Computed values

| Crystal | Space group | Case | Theory | Remark | Quadrupole coupling constant of ⁶⁷Zn [MHz] | Atomic spin population (Voronoi partitioning) [electrons] |
|---|---|---|---|---|---|---|
| wurtzite zinc monoxide | P6_3mc | Na-vacancy pair (Na(Zn)–Vac(O)), charge 0, spin 1/2, about Cs symmetry, nucleus: Zn with 3 O at 1.93 to 1.94 Å, with the most spin, mean of 2 alike | r2SCAN on HSE06 geometries | this charge is never the stable one | 39.5 | 0.179 |